First-principles data

With r2SCAN on r2SCAN+rVV10 geometries, we obtain for a surface Mo atom (bonded to H, O and 10 Mo; 1.1 Å below the adsorbate-free surface's top heavy atom) beside reacted HCl (split into Cl (on Mo) and H (on Mo)) on p(2×1)-O/Mo(110) (0.5 ML, threefold hollow) (surface concentration Γ = 0.89 nm⁻²) (remark: other products may be lower) a Bader charge on Mo in the ground state of 0.53 e and a Bader charge on core-ionised Mo, counting the hole's positive charge of 0.08 e.

Calculations on a Mo atom (in MoO2; bonded to 2 O, and to 3 Co of the surface) of the adsorbed product of the step MoO2Cl* → MoO2* + Cl* (earlier: MoO2Cl2 dissociates at its bond to Cl) on adsorbate-free Co(0001) (surface concentration Γ = 1.19 nm⁻²) with r2SCAN on r2SCAN+rVV10 geometries (remark: the product may have lower forms) yield a Bader charge on Mo in the ground state of 1.51 e, a Bader charge on core-ionised Mo, counting the hole's positive charge of 1.11 e, a site-resolved Mo spin moment in the electronic ground state of -0.09 Bohr magnetons, a local spin magnetic moment on Mo in the core-hole state of 0.66 Bohr magnetons and an adsorbate's uptake of Bader electrons in response to core ionisation (overstates the charge transfer) of 1.21.

With r2SCAN, we obtain for a Mo atom (bonded to 1 O at 2.14 Å, 8 Mo at 2.64 to 3.17 Å and 1 Nb at 3.13 Å; bonded to the added Nb; in the electrode's outer plane) at Nb on Al's site (2.1 Å into the amorphous Al2O3 from the electrode's outer plane) in a stack of Mo(110)/amorphous Al2O3/Mo(110) with an excess of 6.2 O atoms nm⁻² (remark: one small model of the interface; the stack has a lower, rebuilt form) a Bader charge on Mo in the ground state of 0.24 e.

With r2SCAN on r2SCAN+rVV10 geometries, we obtain for a Mo atom (bonded to 5 Cl, and to O of the surface) of intact adsorbed MoCl5 on Ru(0001) slab with an ordered (2×2) overlayer of O adatoms in threefold hcp positions (¼ monolayer) (surface concentration Γ = 0.99 nm⁻²) (remark: at best metastable, as a reacted form is lower) a Bader charge on Mo in the ground state of 1.77 e, a Bader charge on core-ionised Mo, counting the hole's positive charge of 1.46 e, a site-resolved Mo spin moment in the electronic ground state of 1.58 Bohr magnetons, a local spin magnetic moment on Mo in the core-hole state of 1.78 Bohr magnetons and an adsorbate's uptake of Bader electrons in response to core ionisation (overstates the charge transfer) of 1.04.

With r2SCAN+rVV10, we obtain for one Mo atom on free-standing pristine monolayer 1H-MoSe2 (where it lands) a QB(Mo) of 0.48 e, a μ_Mo (Hirshfeld) of 4.66 Bohr magnetons, a net spin magnetization of 6 Bohr magnetons and a closest Mo–Se distance of 2.71 Å.

With r2SCAN on r2SCAN+rVV10 geometries, we obtain for a Mo atom (bonded to 2 O and 2 Cl, and to 2 Ir of the surface) of intact adsorbed MoO2Cl2 on adsorbate-free Ir(111) (surface concentration Γ = 0.98 nm⁻²) (remark: partly dissociated, with a bond stretched by over 18%; at best metastable, as a reacted form is lower) a Bader charge on Mo in the ground state of 2.10 e, a Bader charge on core-ionised Mo, counting the hole's positive charge of 1.67 e and an adsorbate's uptake of Bader electrons in response to core ionisation (overstates the charge transfer) of 1.13.

Calculations on Mo on W's site at the top of the slip by 1/2[11-1] on (112) in W (Im-3m) with r2SCAN yield a Bader charge of Mo at the site nearest the fault plane of 0.11 e, a nearest-neighbor distance of Mo on the site nearest the fault plane of 2.711 Å, a Bader charge of Mo far from the fault of 0.16 e, a nearest-neighbor distance of Mo far from the fault of 2.742 Å and a defect relaxation volume away from the fault, in the bulk-like region of -0.2 Å³.

With r2SCAN on r2SCAN+rVV10 geometries, we obtain for a Mo atom (in Cl3H2MoO2; bonded to 2 O and 3 Cl, and to O of the surface) of the adsorbed product of the step O-MoOCl3* + H2O → O-MoCl3(OH)2* (earlier: MoOCl4 binds at O-H and loses Cl as HCl) on α-cristobalite SiO2(101) with 4.9 single silanols per nm² (coverage 0.61 per nm²) (remark: the product may have lower forms) a Bader charge on Mo in the ground state of 2.62 e.

With r2SCAN, we obtain for vacancy-mediated migration of Mo in orthorhombic titanium disilicide (Fddd) (substitutional on the Ti site, paired with V_Ti, lattice parameters a < b < c) a Q_Bader(Mo), lowest-energy state of 0.20 e, a μ(Mo) in the lowest-energy state of 0.0 Bohr magnetons, a ΔV_rel (ground state) of -6.0 Å³, a shortest Mo-Si distance in the lowest-energy state of 2.52 Å and a shortest Mo-Ti distance in the lowest-energy state of 3.17 Å.

With r2SCAN on r2SCAN+rVV10 geometries, we obtain for a Mo atom (in MoO2; bonded to 2 O, and to N of the surface) of the adsorbed product of the step MoO2Cl* → MoO2* + Cl* (earlier: MoO2Cl2 dissociates at its bond to Cl) on bare TiN(100) surface (surface concentration Γ = 0.86 nm⁻²) (remark: the product may have lower forms) a Bader charge on Mo in the ground state of 1.36 e, a Bader charge on core-ionised Mo, counting the hole's positive charge of 1.04 e and an adsorbate's uptake of Bader electrons in response to core ionisation (overstates the charge transfer) of 1.15.

With r2SCAN+rVV10, we obtain for a single Mo atom on free-standing 1H-MoS2 monolayer with a double O_S substitution at one S column (where the adatom comes to rest) a QB(Mo) of 1.07 e, a μ_Mo (Hirshfeld) of 3.00 Bohr magnetons, a net spin magnetization of 4 Bohr magnetons, a closest Mo–O distance of 1.92 Å, a closest Mo–S distance of 2.48 Å and a shortest Mo-Mo separation of 2.70 Å.

With r2SCAN on r2SCAN+rVV10 geometries, we obtain for a Mo atom (bonded to 6 F) of gaseous molybdenum hexafluoride (MoF6) (isolated molecule) a Bader charge on Mo in the ground state of 3.21 e and a Bader charge on core-ionised Mo, counting the hole's positive charge of 2.96 e.

With r2SCAN on r2SCAN+rVV10 geometries, we obtain for a Mo atom (bonded to 2 O and 2 Cl, and to 2 O of the surface) of intact adsorbed MoO2Cl2 on bare (-111) surface of monoclinic HfO2 (surface concentration Γ = 0.76 nm⁻²) a Bader charge on Mo in the ground state of 2.59 e.

With r2SCAN, we obtain for F on S's site next to N on S's site in 2H-MoS2 (P63/mmc) (2H polytype, at the measured lattice, charge 0, atom: Mo with 1 N at 1.98 Å, 1 F at 2.27 Å and 4 S at 2.39 to 2.40 Å, 2.0 Å from the defect) a ground-state Bader charge of Mo of 1.47 e and a shift in the QTAIM atomic charge of Mo from its value in the defect-free crystal of 0.21 e.